When an N vacancy near the interface of SiO2 on Si3N4 (model 2) (a-Si3N4 side, 1.2 Å from interface 2, site with 3 Si nearest neighbors) is calculated with r2SCAN (remark: one site in one model; a metastable level in HSE06; the same calculation in HSE06 missed its lab check), the thermodynamic transition level ε(0/-1) relative to the valence band maximum of amorphous Si3N4 is 0.87 eV.